Calculated properties

At the DFT (r2SCAN) level, orthorhombic ordered Zr0.5Ti0.5NbGe in Fmm2, no. 42 (remark: doubtful: the k-mesh, or the interpolation on it, may be too coarse) shows a lattice constant a of 5.397 Å and a lattice constant b of 5.408 Å.

At the DFT (r2SCAN) level, Y-site La in tetragonal MgYSc4 in P4/mmm, no. 123 (1/4 substitution) shows a substitution energy of 0.0 eV.

According to r2SCAN+D3(BJ)-ATM+SOC, monoclinic Sc5AsSe5(100) in C2/m, no. 12 (film 17.1 angstroms in thickness) has a work function of 3.6 eV.

At the r2SCAN+rVV10 level, a neutral Cl vacancy in Cs2TeCl4I2 in I4/mmm (36-atom cell) shows a net spin moment of the cell of 1 μB and a largest spin moment on one atom of 0.360 μB.